Calculations on Mn2Cd2SeTe3 in Cm, no. 8 with SevenNet-0+D3(BJ) (machine-learned potential) yield a shear modulus (Hill average) of 8.22 GPa, a Young's modulus (Hill average) of 23.23 GPa, a Poisson's ratio (Hill average) of 0.413, a longitudinal speed of sound in a polycrystal of 3.224 km/s, a transverse speed of sound in a polycrystal of 1.240 km/s and an elastic Debye temperature of 133.4 K.